According to rVV10, a free-standing 2D crystal of Hf3Pt2Se10 [No. 12] (1 layer) has a mean electron effective mass of 0.55 m_e.

According to r2SCAN+rVV10, BeS4Zn3 [No. 121] has a mean electron effective mass of 0.24 m_e.

According to HSE, As2P2Pd4Zr3 [No. 121] has a mean electron effective mass of 0.44 m_e.

At the GGA-PBEsol level, HMgPRa [No. 156] shows a mean electron effective mass of 0.31 m_e.

According to GGA-PBEsol, SrSnF6 [Fm-3m] has a mean electron effective mass of 0.73 m_e.

At the r2SCAN+D3(BJ)-ATM level, AlInS3 [No. 36] shows a mean electron effective mass of 0.37 m_e.

At the HSE level, Rb2KTaNb2O9 [P3m1] shows a mean electron effective mass of 0.85 m_e.

According to vdW-DF-C09, a free-standing 2D crystal of ordered InSe0.5S0.5 has a mean electron effective mass of 0.21 m_e.

At the rVV10 level, a free-standing 2D crystal of hafnium disulphide [No. 166] (4 layers) shows a mean electron effective mass of 0.44 m_e.

At the r²SCAN level, Hg3Zn3Se3STe2 [Cm] shows a mean electron effective mass of 0.04 m_e.

According to SCAN, ordered RbNa0.5Li0.5Te [No. 115] has a mean electron effective mass of 0.25 m_e.

According to r²SCAN, C2SiTi [No. 156] (remark: doubtful) has a mean electron effective mass of 0.30 m_e.

At the DFT-LDA level, AlCuSSe [No. 9] shows a mean electron effective mass of 0.16 m_e.

According to GGA-PBEsol, ClCs2N3 [No. 127] has a mean electron effective mass of 0.72 m_e.

At the mBJ level, Ba4NaAgLi2Te4F4 [I-42m] shows a mean electron effective mass of 0.49 m_e.

According to HSE, ordered CaAl0.75Ga0.25AsO [No. 8] has a mean electron effective mass of 0.30 m_e.

At the N12 level, Ba2O3Sr2 [No. 35] (remark: doubtful: the gap is so narrow that the bands may be inverted) shows a mean electron effective mass of 0.28 m_e.

According to HSE, HgMg2S2Se [Cm] has a mean electron effective mass of 0.17 m_e.

At the r2SCAN+rVV10 level, YScCu2O4 [P-3m1] shows a mean electron effective mass of 0.90 m_e.

According to HISS+SOC, PbBi2S4 [R-3m] has a mean electron effective mass of 0.24 m_e.

At the r²SCAN level, As3BiMg4Rb4 [No. 107] shows a mean electron effective mass of 0.14 m_e.

At the GGA-PBEsol level, Cl4I2Rb2Te [No. 87] shows a mean electron effective mass of 0.54 m_e.

At the r2SCAN+rVV10 level, a free-standing 2D crystal of FI2KSn [No. 11] (1 layer) shows a mean electron effective mass of 0.39 m_e.

At the r²SCAN level, ordered Na2AlScTe2.5Se1.5 [No. 8] shows a mean electron effective mass of 0.35 m_e.